formula & symmetry & case & theory & remark & result \\
\hline
Cs2MnVI6 & Fm-3m & - & r2SCAN+U & - & electron effective mass for density of states calculations 0.16 m_0; smallest splitting between the lowest and next conduction bands near the conduction band minimum 1.34 eV; electron effective mass in the lightest direction 0.27 m_0; m*$_{e}$ along the heaviest axis 0.27 m_0; energy separation to the next conduction band at the CBM 1.55 eV; DOS effective mass m$_{d}$* for holes 8.18 m_0 \\
PmCuOSe & P4/nmm & - & DFT (r2SCAN) & - & volume 17.2 Å³/atom \\
AgSb$_{2}$ & Pa$\bar{3}$, No. 205 & - & DFT (r2SCAN) & - & mass per unit volume 7.53 g/cm^3; cohesive energy of the solid 2.50 eV atom⁻¹; DOS at the Fermi level 0.486 per eV per atom \\
Cs$_{2}$LiAsO$_{4}$ & Cmc2$_{1}$, No. 36 & - & hybrid DFT (HSE06) & - & calculated bandgap 5.95 eV \\
Cs2K8U5O20 & C2/m & - & DFT (r2SCAN) & - & ion-clamped dielectric constant 3.66 \\
Si$_{5}$H$_{3}$Cl & P3, No. 143 & temperature: 300, doping: 20 & scattering in proportion to the density of states in r2SCAN & - & thermoelectric power for 10²⁰ electrons/cm³ at 300 K assuming a relaxation time inversely proportional to the density of states -214 μV/K; p-type Seebeck coefficient S (10²⁰ cm⁻³, 300 K, DOS-proportional scattering) 156 μV/K \\
YAu4Si2 & Cmmm & - & DFT (PBEsol) & - & phonon-limited TCR at 300 K 0.35 % per K \\
NaLiBeF$_{4}$ & Pnma, No. 62 & - & DFT (r2SCAN) & - & mass per unit volume 2.54 g/cm^3; energy relative to competing phases -1 meV atom⁻¹; cohesive energy of the solid 4.72 eV atom⁻¹ \\
MgTi$_{5}$As$_{2}$O$_{16}$ & Cmmm, No. 65 & - & DFT (r2SCAN) & - & heat of formation -2.71 eV atom⁻¹ \\
Mg$_{2}$Pt & P4/nmm, No. 129 & - & DFT (r2SCAN) & - & volume 18.4 Å³/atom \\
SrCdSn$_{2}$O$_{6}$ & C2/m, No. 12 & - & DFT (r2SCAN) & - & conduction-band effective mass 0.37 m_0 \\
BiPdNbO5 & Pm & - & r2SCAN+rVV10 & or more & hole effective mass in the heaviest direction 50 m_0 \\
Ba3Mg8Ge6 & I4/mmm & - & DFT (r2SCAN) & - & volume 25.0 Å³/atom \\
NaCuZrS$_{3}$ & Cmcm, No. 63 & - & DFT (r2SCAN) & - & net magnetization 0.00 μ_B/atom \\
Li$_{5}$Zn$_{4}$Si$_{4}$ & R3m, No. 160 & - & r2SCAN+rVV10 & - & calculated bandgap 0.00 eV \\
ThHf(CN$_{2}$)N$_{2}$ & P3m1, No. 156 & - & DFT (r2SCAN) & - & mass per unit volume 7.86 g/cm^3; energy relative to competing phases 26 meV atom⁻¹; cohesive energy of the solid 6.86 eV atom⁻¹ \\